PBEsol gives Ru at the Cu Σ3 (112)[11̄0] symmetric tilt GB (fcc) (1 solute atom per 0.63 nm²) (remark: the same calculation in r2SCAN missed its lab check) a min E_seg vs. substitutional solute in bulk Cu (E_seg < 0: segregation favored) of -0.08 eV.